Crystal; Case; Functional; Remark; Core-level Ti 2p3/2 binding energy (from the Fermi level, calibrated to one measured line) [eV]
bare TiN(100); Ti atom (bonded to 4 Cl, and to N of the surface) of intact adsorbed TiCl4, coverage 0.86 per nm²; r²SCAN ΔSCF on r²SCAN+rVV10 geometries; "its lab check passed, but had no case like this; its calibration, in a metal, may not carry over; less sure for a transition metal in a compound"; 454.84
bare C54-TiSi2(001); "surface Ti atom (bonded to H and 7 Si, and to C and Ga of the adsorbate; level with the adsorbate-free surface's top heavy atom) beside reacted GaEt3 (split into C4H10Ga (on Si and Ti) and C2H5 (on Si and Ti)), coverage 0.64 per nm²"; PBEsol ΔSCF on r²SCAN+rVV10 geometries; "its lab check passed, but had no case like this; the thin slab distorts; the surface is metastable, as it has a lower form; its calibration, in a metal, may not carry over; other products may be lower"; 453.82